Calculated properties

[PBEsol+SOC] Ni₂Co₄Ru in No. 107: DOS within ~0.2 eV of EF = 1.294 states/eV per atom, maximum site-projected spin moment = 1.672 Bohr magnetons, max. abs. orbital moment on a single atom = 0.072 Bohr magnetons
[BEEF-vdW] La₆NO₅ (010) in No. 12, 5.4 Å thin film: DOS within ~0.2 eV of EF = 0.915 states/eV per atom
[PBEsol] Hf₃Sc₂YN₆ (010) in No. 12, 9.6 Å thin film: DOS within ~0.2 eV of EF = 0.473 states/eV per atom
[HSEsol+SOC] AgAuZr₂ in No. 123: DOS within ~0.2 eV of EF = 0.929 states/eV per atom, Fermi velocity averaged over the Fermi surface = 5.260 10⁵ m/s
[PBEsol] GaRh₆Sc₅ (001) in No. 71, 13.3 Å thin film: DOS within ~0.2 eV of EF = 0.608 states/eV per atom
[rVV10] Pt₂ZrSe₄Te₂ in No. 8: DOS within ~0.2 eV of EF = 0.250 states/eV per atom
[r2SCAN+rVV10] GaAgSc (112̄0) in No. 194, 6.7 Å thin film: DOS within ~0.2 eV of EF = 0.838 states/eV per atom
[r2SCAN+SOC] AuBaGe (112̄0) in No. 187, 8.9 Å thin film: DOS within ~0.2 eV of EF = 0.980 states/eV per atom
[r2SCAN] SrInN, (100) film, about 10 Å thick (on the ordered crystal's own axes), with Ag for the outermost In: DOS within ~0.2 eV of EF = 0.655 states/eV per atom
[BLYP] WCr in Imma, (001) surface, 17.0 Å film: DOS within ~0.2 eV of EF = 0.765 states/eV per atom
[rMS-RPBEl] FeTi₂ (110) in No. 139, 6.3 Å thin film: DOS within ~0.2 eV of EF = 0.890 states/eV per atom
[PBEsol] NiCo₄, (110) surface slab, approximately 8 Å thick, {210} in cubic notation, with iron replacing the outermost cobalt: DOS within ~0.2 eV of EF = 1.125 states/eV per atom, spin polarization ratio near the Fermi energy = -66.18 %, maximum site-projected spin moment = 2.939 Bohr magnetons